{"formula": "CaICl", "sg": "P3m1", "xc": "G0W0@r2SCAN (with r2SCAN's spin-orbit coupling added)", "calculated min. direct gap (G0W0, incl. SOC) [eV]": 6.13, "calculated G0W0+SOC direct–fundamental gap difference [eV]": 0.00}
{"formula": "ScTeI", "sg": "Pmmn", "xc": "G0W0@r2SCAN (with r2SCAN's spin-orbit coupling added)", "calculated min. direct gap (G0W0, incl. SOC) [eV]": 1.75, "calculated G0W0+SOC direct–fundamental gap difference [eV]": 0.03}
{"formula": "Ba₂SbCl", "sg": "No. 166", "xc": "G0W0@r2SCAN (with r2SCAN's spin-orbit coupling added)", "calculated min. direct gap (G0W0, incl. SOC) [eV]": 1.91, "calculated G0W0+SOC direct–fundamental gap difference [eV]": 0.22}
{"formula": "BiSeBr", "sg": "No. 31", "xc": "G0W0@r2SCAN (with r2SCAN's spin-orbit coupling added)", "calculated min. direct gap (G0W0, incl. SOC) [eV]": 1.77, "calculated G0W0+SOC direct–fundamental gap difference [eV]": 0.16}
{"formula": "Ba₄N₂HCl", "sg": "No. 166", "xc": "G0W0@r2SCAN (with r2SCAN's spin-orbit coupling added)", "calculated min. direct gap (G0W0, incl. SOC) [eV]": 2.14, "calculated G0W0+SOC direct–fundamental gap difference [eV]": 0.05}
{"formula": "Cs₂LiVO₄", "sg": "No. 31", "xc": "G0W0@r2SCAN (with r2SCAN's spin-orbit coupling added)", "calculated min. direct gap (G0W0, incl. SOC) [eV]": 6.62, "calculated G0W0+SOC direct–fundamental gap difference [eV]": 0.00}
{"formula": "SrAl₂Te₄", "sg": "No. 97", "xc": "G0W0@r2SCAN (with r2SCAN's spin-orbit coupling added)", "calculated min. direct gap (G0W0, incl. SOC) [eV]": 2.88, "calculated G0W0+SOC direct–fundamental gap difference [eV]": 0.34}
{"formula": "BeGa₂Se₄", "sg": "No. 121", "xc": "G0W0@r2SCAN (with r2SCAN's spin-orbit coupling added)", "calculated min. direct gap (G0W0, incl. SOC) [eV]": 2.68, "calculated G0W0+SOC direct–fundamental gap difference [eV]": 0.00}
{"formula": "Ba₂PCl", "sg": "No. 166", "xc": "G0W0@r2SCAN (with r2SCAN's spin-orbit coupling added)", "calculated min. direct gap (G0W0, incl. SOC) [eV]": 2.27, "calculated G0W0+SOC direct–fundamental gap difference [eV]": 0.00}
{"formula": "ScSiTe₃", "sg": "No. 148", "xc": "G0W0@r2SCAN (with r2SCAN's spin-orbit coupling added)", "calculated min. direct gap (G0W0, incl. SOC) [eV]": 1.96, "calculated G0W0+SOC direct–fundamental gap difference [eV]": 0.51}
{"formula": "PbTeO3", "sg": "P21/c", "xc": "G0W0@r2SCAN (with r2SCAN's spin-orbit coupling added)", "calculated min. direct gap (G0W0, incl. SOC) [eV]": 3.67, "calculated G0W0+SOC direct–fundamental gap difference [eV]": 0.03}
{"formula": "NaLiTe", "sg": "No. 62", "xc": "G0W0@r2SCAN (with r2SCAN's spin-orbit coupling added)", "calculated min. direct gap (G0W0, incl. SOC) [eV]": 3.97, "calculated G0W0+SOC direct–fundamental gap difference [eV]": 0.00}
{"formula": "CaPbTi₂O₆", "sg": "No. 146", "xc": "G0W0@r2SCAN (with r2SCAN's spin-orbit coupling added)", "calculated min. direct gap (G0W0, incl. SOC) [eV]": 3.99, "calculated G0W0+SOC direct–fundamental gap difference [eV]": 0.14}
{"formula": "AcBiNb₂O₈", "sg": "No. 5", "xc": "G0W0@r2SCAN (with r2SCAN's spin-orbit coupling added)", "calculated min. direct gap (G0W0, incl. SOC) [eV]": 4.31, "calculated G0W0+SOC direct–fundamental gap difference [eV]": 0.08}
{"formula": "Pb₂V₂O₇", "sg": "No. 2", "xc": "G0W0@r2SCAN (with r2SCAN's spin-orbit coupling added)", "calculated min. direct gap (G0W0, incl. SOC) [eV]": 3.52, "calculated G0W0+SOC direct–fundamental gap difference [eV]": 0.20}
{"formula": "KCaI₃", "sg": "No. 161", "xc": "G0W0@r2SCAN (with r2SCAN's spin-orbit coupling added)", "calculated min. direct gap (G0W0, incl. SOC) [eV]": 6.27, "calculated G0W0+SOC direct–fundamental gap difference [eV]": 0.00}
{"formula": "hexagonal Ge₂Sb₂TeSe₄", "sg": "No. 164", "xc": "G0W0@r2SCAN (with r2SCAN's spin-orbit coupling added)", "calculated min. direct gap (G0W0, incl. SOC) [eV]": 0.70, "calculated G0W0+SOC direct–fundamental gap difference [eV]": 0.07}
{"formula": "GaAsP₂O₈", "sg": "No. 15", "xc": "G0W0@r2SCAN (with r2SCAN's spin-orbit coupling added)", "calculated min. direct gap (G0W0, incl. SOC) [eV]": 7.42, "calculated G0W0+SOC direct–fundamental gap difference [eV]": 0.07}
{"formula": "CaHSeI", "sg": "No. 31", "xc": "G0W0@r2SCAN (with r2SCAN's spin-orbit coupling added)", "calculated min. direct gap (G0W0, incl. SOC) [eV]": 5.82, "calculated G0W0+SOC direct–fundamental gap difference [eV]": 0.00}
{"formula": "Na₂Li₂CaP₂", "sg": "No. 166", "xc": "G0W0@r2SCAN", "calculated min. direct gap (G0W0, incl. SOC) [eV]": 2.56, "calculated G0W0+SOC direct–fundamental gap difference [eV]": 0.13}
{"formula": "Cs₂Se₂", "sg": "No. 71", "xc": "G0W0@r2SCAN (with r2SCAN's spin-orbit coupling added)", "calculated min. direct gap (G0W0, incl. SOC) [eV]": 3.70, "calculated G0W0+SOC direct–fundamental gap difference [eV]": 0.17}
{"formula": "NaBa₂NH₂", "sg": "No. 166", "xc": "G0W0@r2SCAN (with r2SCAN's spin-orbit coupling added)", "calculated min. direct gap (G0W0, incl. SOC) [eV]": 2.75, "calculated G0W0+SOC direct–fundamental gap difference [eV]": 0.00}
{"formula": "δ-Cd(IO₃)₂", "xc": "G0W0@r2SCAN (with r2SCAN's spin-orbit coupling added)", "calculated min. direct gap (G0W0, incl. SOC) [eV]": 5.42, "calculated G0W0+SOC direct–fundamental gap difference [eV]": 0.13}
{"formula": "WO₂Cl₂", "sg": "No. 42", "xc": "G0W0@r2SCAN (with r2SCAN's spin-orbit coupling added)", "calculated min. direct gap (G0W0, incl. SOC) [eV]": 4.26, "calculated G0W0+SOC direct–fundamental gap difference [eV]": 0.20}